DFT results

At the DFT-r2SCAN level, Cl<sub>O</sub> in tungsten trioxide in P2<sub>1</sub>/c (on the 4e site with 2 W neighbours at a mean 1.97 Å) shows a d<sub>NN</sub>(Cl–W) at q = +1 of 2.37 Å and a Cl displacement from the ideal lattice site, charge state +1 of 0.59 Å.